{"formula": "cubic perovskite barium titanium oxide", "case": "under +3.6% shear between [001] and [110]", "xc": "DFT-PBE", "energy relative to the unstrained cell [meV/atom]": 6.237, "shear stress [GPa]": 4.274}
{"formula": "BiTe", "sg": "P-3m1", "case": "+4.5% shear strain between [0001] and [1-100]", "xc": "PBE+D4", "energy relative to the unstrained cell [meV/atom]": 8.766, "shear stress [GPa]": 1.888}
{"formula": "Ba2TiSnO6", "sg": "Pmm2", "case": "+1.5% biaxial strain in the (001) plane, other dimensions held", "xc": "MACE-MPA-0 (machine-learned potential)", "energy relative to the unstrained cell [meV/atom]": 6.305, "mean in-plane stress, positive in tension [GPa]": 4.608}
{"formula": "MgGeN2 (magnesium germanium nitride)", "sg": "P3m1", "case": "(0001) biaxial strain, ε∥ = +1%, ε⊥ = 0", "xc": "PBE+D3(BJ)", "energy relative to the unstrained cell [meV/atom]": 2.396, "mean in-plane stress, positive in tension [GPa]": 3.328}